Computed values

| formula | symmetry | method | result |
|---|---|---|---|
| orthorhombic Ca2LaIr | Pnma, No. 62 | DFT-r2SCAN | unscreened intraband plasma energy 1.76 eV; smallest principal value of unscreened ħω_p 1.54 eV; lowest-energy plasmon 11.31 eV; Q_LSP (−ε′/ε″) at 633 nm 0.15; solar energy absorption of an opaque layer 46 %; visible light transmission (VLT) through a 10 nm film 34 % |
| rhombohedral Cs2LaMg3F12 | R-3m, No. 166 | DFT-r2SCAN | magnetization M 0.06 μB/atom |